PBE+D3 gives cubic Ni₂OTi₄ [Fd-3m, no. 227] (remark: in its own antiferromagnetic order) a total magnetic moment per atom of 0.0 Bohr magnetons per atom.
DFT (r2SCAN) predicts that orthorhombic Ga₂N₄Sr₅ [Cmce, no. 64] has a total magnetic moment per atom of 0.0 Bohr magnetons per atom.
DFT (r2SCAN) predicts that VFeSb [P-3m1] has a total magnetic moment per atom of 0.3 Bohr magnetons per atom.
r2SCAN+U+rVV10 predicts that tetragonal Cl₆CrCs₂Sn [I4/mmm, no. 139] has a total magnetic moment per atom of 0.0 Bohr magnetons per atom.